Ga3B4As7 (Cm), neutral As vacancy (site 5 of 7), 42-atom cell, from the pure elements | PBEsol | formation enthalpy: 1.2 eV
Ge3C (P63mc), neutral Ge vacancy (next to 1 C), 32-atom cell, Ge-rich | PBE+D3 (remark: doubtful: it includes the strain energy of another functional's geometry) | formation enthalpy: -0.4 eV
InGaSeTe (Cm), sheet, 3 layers | PBE+D3(BJ) | hole effective mass m_h* harmonically averaged over directions: 1.345 mₑ
CuNiAl (I4mm), (100) surface plane, 4.4 Å film | PBEsol (remark: doubtful: it includes the strain energy of another functional's geometry) | surface formation energy: 2.2 J/m^2
NbW₂ (I4/mmm), (100) surface plane, 6.4 Å film | PBE | average nearest-neighbor distance: 2.645 Å | film thickness t from the outermost nuclear positions: 4.935 Å | smallest interatomic separation: 2.563 Å
ferroelectric LiTaO3 (R3c), neutral Ta-on-Li antisite, 40-atom cell | revPBE | net μ_spin per cell: 2 Bohr magnetons | highest spin magnetic moment among all atomic sites: 0.709 Bohr magnetons
Ga₂AlNP₂ (Imm2), (100) surface plane, 3.6 Å film | PBE | theoretical E_g (direct): 1.091 eV
Mg2BeCd2Te5 (R3m), (11-20) surface, 4.5 Å film | PBE | average nearest-neighbor distance: 2.649 Å | film thickness t from the outermost nuclear positions: 2.959 Å | smallest interatomic separation: 2.373 Å